{"compound": "BaLa4Si3O13", "space_group": "P6_3, hexagonal", "method": "r²SCAN", "energy given off in reacting with ice [eV per molecule]": 0.04, "mass that the first step takes up from ice [%]": 5.5}